[HSE06 hybrid DFT] orthorhombic C5H5Cs in #62: high-frequency dielectric constant = 2.81, refractive index (RI) = 1.68, refractive index anisotropy (Δn) = 0.039, sub-bandgap reflectance = 0.064, clamped-ion polarisability = 12.0 Å³ per formula unit
[r2SCAN meta-GGA] ZnInGaSeS3 in P1 (remark: without LO-TO splitting): maximum zone-center phonon frequency (no LO-TO splitting) = 345 cm-1
[r²SCAN with spin–orbit coupling] CuAu-ordered CuInTe2, holes (remark: The undoped crystal's own electrons and holes change the coefficient by 10 μV/K or more up to 10¹⁸ per cm³ at 300 K, up to 10¹⁹ at 600 K and up to 10²⁰ at 900 K, and the second set's often at heavier doping and lower temperature too. Those values, of which some even have their sign reversed, hang on the gap, and on giving electrons and holes the same relaxation time. r2SCAN usually makes a gap too narrow. HSE06 gives these bands a gap of 0.63 eV): thermoelectric power at 600 K and a carrier density of 1e+18 cm⁻³ = -98 μV K⁻¹, thermoelectric power at 600 K and a carrier density of 1e+19 cm⁻³ = 230 μV K⁻¹, thermoelectric power at 600 K and a carrier density of 1e+20 cm⁻³ = 168 μV K⁻¹, thermoelectric power at 600 K and a carrier density of 1e+21 cm⁻³ = 67 μV K⁻¹
[r²SCAN+rVV10] rhombohedral CdGaSbSe in #160: one-dimensional r.m.s. amplitude of vibration of cadmium atoms at 298 K = 0.137 angstrom, one-dimensional r.m.s. amplitude of vibration of gallium atoms at 298 K = 0.113 angstrom, one-dimensional r.m.s. amplitude of vibration of antimony atoms at 298 K = 0.105 angstrom, one-dimensional r.m.s. amplitude of vibration of selenium atoms at 298 K = 0.116 angstrom
[r2SCAN meta-GGA] monoclinic Ga2Se2S in #9: high-frequency dielectric constant = 6.44, vibrational part of the static dielectric constant = 3.81, refractive index (RI) = 2.54, refractive index anisotropy (Δn) = 0.086, sub-bandgap reflectance = 0.189, clamped-ion polarisability = 18.5 Å³ per formula unit
[r²SCAN+rVV10] tetragonal ordered MgTe0.75Se0.25 in #115: maximum phonon frequency = 305 cm-1, highest zone-center longitudinal optical phonon frequency = 305 cm-1, average phonon frequency ⟨ω⟩ = 167 cm-1, Debye temperature from the mean phonon frequency = 321 K, widest phononic band gap = 89 cm-1, vibrational zero-point energy = 31.2 meV per atom
[r²SCAN with spin–orbit coupling] monoclinic In3AsS3 in #8 (remark: The undoped crystal's own electrons and holes change the coefficient by 10 μV/K or more up to 10¹⁹ per cm³ at 900 K, and the second set's often at heavier doping and lower temperature too. Those values hang on the gap, and on giving electrons and holes the same relaxation time. r2SCAN usually makes a gap too narrow. HSE06 gives these bands a gap of 1.25 eV): thermoelectric power of the undoped crystal at 600 K with density-of-states scattering = -621 μV K⁻¹, thermoelectric power of the undoped crystal at 900 K with density-of-states scattering = -409 μV K⁻¹
[r2SCAN meta-GGA] rooseveltite (BiAsO4) (remark: without LO-TO splitting): maximum zone-center phonon frequency (no LO-TO splitting) = 845 cm-1
[r2SCAN meta-GGA] Co2Al5 in P63/mmc, at 300 K: 50% thermal conductivity accumulation frequency = 95 cm-1, 90% thermal conductivity accumulation frequency = 203 cm-1
[r2SCAN meta-GGA] orthorhombic intermetallic LaCoAl4 in #51: axial strain ε_a (%) at a volume strain of 1% = 0.34, percent change in lattice parameter b per 1% change in volume = 0.23, % change in c per 1% change in cell volume = 0.43
[r2SCAN meta-GGA] ZnTa2N4 in Fd-3m (remark: has imaginary modes; without LO-TO splitting): maximum zone-center phonon frequency (no LO-TO splitting) = 758 cm-1
[r²SCAN+U] α-Ni2P2O7 in #14, 600 K: median mean free path (MFP) of heat-conducting phonons = 18 nm, median phonon group velocity (heat-carrying modes) = 3.5 km/s, median phonon lifetime (heat-carrying modes) = 4.3 ps